First-principles data

Q: What does DFT-HSE06 give for an N vacancy with 2 H atoms added near the interface between Si₃N₄ and Si(001) (3.7 Å from interface 1 on the amorphous Si₃N₄ side) (remark: one site in one model; the defect moves or rebonds away from this site)?
A: The net spin magnetic moment in charge state -1 is 0.00 μB.